With r2SCAN+rVV10, we obtain for one Rh atom on a free-standing 1H-MoSe2 sheet with an isolated Mo vacancy (initial adsorption site, periodic layer of 80 atoms per supercell) a highest filled level relative to the vacuum (on the atom's side) of -5.05 eV and a lowest empty level relative to the vacuum (on the atom's side) of -4.58 eV.
Calculations on one Nb atom on free-standing monolayer h-BN with an isolated B vacancy, rim-substituted by 3 O atoms (initial adsorption site, periodic layer of 71 atoms per supercell) with HSE06+rVV10 on r2SCAN+rVV10 geometries yield a highest filled level relative to the vacuum (on the atom's side) of -3.47 eV and a lowest empty level relative to the vacuum (on the atom's side) of -1.67 eV.
Calculations on lone hafnium adatom on suspended monolayer 1H-WS2 with one W and three of its coordinating S atoms missing, cut from the upper surface (relaxed adsorption geometry, approach from above, periodic sheet of 77 atoms) with r2SCAN+rVV10 yield a highest filled level relative to the vacuum (on the atom's side) of -5.82 eV and a lowest empty level relative to the vacuum (on the atom's side) of -5.56 eV.
With HSE06+rVV10 on r2SCAN+rVV10 geometries, we obtain for one Ta atom on freestanding single-layer h-BN with an isolated N monovacancy (relaxed adsorption geometry, approach from above, periodic sheet of 71 atoms) a highest filled level relative to the vacuum (on the atom's side) of -4.58 eV and a lowest empty level relative to the vacuum (on the atom's side) of -2.52 eV.
Calculations on one Mn atom on free-standing monolayer h-BN with a four-atom hole (one N and its three neighbours) whose 6 rim atoms are replaced by O (where it lands, in a periodic sheet of 68 atoms) with HSE06+rVV10 on r2SCAN+rVV10 geometries yield a highest filled level relative to the vacuum (on the atom's side) of -3.92 eV and a lowest empty level relative to the vacuum (on the atom's side) of -1.32 eV.
Calculations on one Hf atom on free-standing monolayer 1H-MoSe2 with one Se vacancy in the upper face (where it lands from above, in a periodic sheet of 80 atoms) with r2SCAN+rVV10 yield a highest filled level relative to the vacuum (on the atom's side) of -5.15 eV and a lowest empty level relative to the vacuum (on the atom's side) of -3.79 eV.
With HSE06+rVV10 on r2SCAN+rVV10 geometries, we obtain for one Mo atom on free-standing monolayer h-BN with a four-atom hole (one N and its three neighbours) whose 6 rim atoms are replaced by O (where it lands, in a periodic sheet of 68 atoms) a highest filled level relative to the vacuum (on the atom's side) of -3.64 eV and a lowest empty level relative to the vacuum (on the atom's side) of -1.57 eV.
With HSE06+rVV10 on r2SCAN+rVV10 geometries, we obtain for one Zn atom on free-standing monolayer 1T-PtSe2 with one Se vacancy in the upper face (where it lands from above, in a periodic sheet of 47 atoms) a highest filled level relative to the vacuum (on the atom's side) of -5.62 eV and a lowest empty level relative to the vacuum (on the atom's side) of -4.66 eV.
With HSE06+rVV10 on r2SCAN+rVV10 geometries, we obtain for isolated V atom on substrate-free 1T-HfSe2 single layer with a cross-layer Se vacancy pair on nearest-neighbour top and bottom sites (initial adsorption site, periodic layer of 46 atoms per supercell) (remark: the spin state depends on the k-mesh) a highest filled level relative to the vacuum (on the atom's side) of -4.78 eV and a lowest empty level relative to the vacuum (on the atom's side) of -4.48 eV.
Calculations on isolated Cr atom on substrate-free 1T-PtS2 single layer with a cross-layer S vacancy pair on nearest-neighbour top and bottom sites (initial adsorption site, periodic layer of 46 atoms per supercell) with r2SCAN+rVV10 yield a highest filled level relative to the vacuum (on the atom's side) of -5.68 eV and a lowest empty level relative to the vacuum (on the atom's side) of -5.27 eV.
With HSE06+rVV10 on r2SCAN+rVV10 geometries, we obtain for one Bi atom on free-standing monolayer 1H-MoTe2 with one Mo vacancy (where it lands, in a periodic sheet of 62 atoms) a highest filled level relative to the vacuum (on the atom's side) of -4.89 eV and a lowest empty level relative to the vacuum (on the atom's side) of -4.08 eV.
With r2SCAN+rVV10, we obtain for one Zn atom on free-standing monolayer h-BN with a single B vacancy whose 3 rim atoms are replaced by O (where it lands, in a periodic sheet of 71 atoms) a highest filled level relative to the vacuum (on the atom's side) of -5.73 eV and a lowest empty level relative to the vacuum (on the atom's side) of -0.99 eV.
With HSE06+rVV10 on r2SCAN+rVV10 geometries, we obtain for one Y atom on free-standing monolayer h-BN with a single N vacancy (where it lands from above, in a periodic sheet of 71 atoms) a highest filled level relative to the vacuum (on the atom's side) of -3.60 eV and a lowest empty level relative to the vacuum (on the atom's side) of -2.56 eV.
With r2SCAN+rVV10, we obtain for individual In atom on a free-standing 1H-MoS2 monolayer in which O occupies one S site of the upper S plane (relaxed adsorption geometry, approach from above, periodic sheet of 81 atoms) (remark: the spin state depends on the k-mesh) a highest filled level relative to the vacuum (on the atom's side) of -4.20 eV and a lowest empty level relative to the vacuum (on the atom's side) of -4.12 eV.
With r2SCAN+rVV10, we obtain for one Ru atom on a free-standing 1H-WS2 sheet with an isolated W vacancy (initial adsorption site, periodic layer of 80 atoms per supercell) a highest filled level relative to the vacuum (on the atom's side) of -5.26 eV and a lowest empty level relative to the vacuum (on the atom's side) of -4.91 eV.
Calculations on one Rh atom on a free-standing 1H-MoTe2 sheet with an isolated Mo vacancy (initial adsorption site, periodic layer of 62 atoms per supercell) with HSE06+rVV10 on r2SCAN+rVV10 geometries yield a highest filled level relative to the vacuum (on the atom's side) of -5.04 eV and a lowest empty level relative to the vacuum (on the atom's side) of -4.27 eV.
Calculations on one chromium atom on an unsupported, defect-free hexagonal bilayer of SiO2 (initial adsorption site, periodic layer of 84 atoms per supercell) with HSE06+rVV10 on r2SCAN+rVV10 geometries yield a highest filled level relative to the vacuum (on the atom's side) of -4.40 eV and a lowest empty level relative to the vacuum (on the atom's side) of -2.45 eV.
With HSE06+rVV10 on r2SCAN+rVV10 geometries, we obtain for one Bi atom on free-standing monolayer h-BN with an isolated B vacancy, rim-substituted by 3 O atoms (initial adsorption site, periodic layer of 71 atoms per supercell) a highest filled level relative to the vacuum (on the atom's side) of -5.42 eV and a lowest empty level relative to the vacuum (on the atom's side) of -2.78 eV.
Calculations on one Ga atom on free-standing pristine monolayer h-BN (where it lands, in a periodic sheet of 72 atoms) with r2SCAN+rVV10 yield a highest filled level relative to the vacuum (on the atom's side) of -3.06 eV and a lowest empty level relative to the vacuum (on the atom's side) of -2.39 eV.
Calculations on isolated Sb atom on substrate-free 1T-PtSe2 single layer with a cross-layer Se vacancy pair on nearest-neighbour top and bottom sites (initial adsorption site, periodic layer of 46 atoms per supercell) with HSE06+rVV10 on r2SCAN+rVV10 geometries yield a highest filled level relative to the vacuum (on the atom's side) of -5.83 eV and a lowest empty level relative to the vacuum (on the atom's side) of -5.29 eV.
With HSE06+rVV10 on r2SCAN+rVV10 geometries, we obtain for one Cu atom on free-standing monolayer 1H-MoTe2 with one Mo vacancy (where it lands, in a periodic sheet of 62 atoms) a highest filled level relative to the vacuum (on the atom's side) of -5.08 eV and a lowest empty level relative to the vacuum (on the atom's side) of -4.27 eV.
With r2SCAN+rVV10, we obtain for single Y atom on freestanding pristine monolayer MoTe2 in the 1H phase (initial adsorption site, periodic layer of 63 atoms per supercell) a highest filled level relative to the vacuum (on the atom's side) of -3.78 eV and a lowest empty level relative to the vacuum (on the atom's side) of -3.55 eV.
Calculations on Ir adatom on a free-standing h-BN monolayer with a 21.8° 5-7 grain boundary with N-N bonds (relaxed adsorption geometry, approach from above, periodic sheet of 96 atoms) with HSE06+rVV10 on r2SCAN+rVV10 geometries (remark: the cell has a second, opposite boundary) yield a highest filled level relative to the vacuum (on the atom's side) of -5.45 eV and a lowest empty level relative to the vacuum (on the atom's side) of -3.03 eV.
Calculations on free-standing monolayer 1H-MoTe2 with two Te vacancies, one in each face and as close as they can be (61 atoms per periodic cell of the layer) with HSE06+rVV10 on r2SCAN+rVV10 geometries yield a highest filled level relative to the vacuum of -5.35 eV and a lowest empty level relative to the vacuum of -3.89 eV.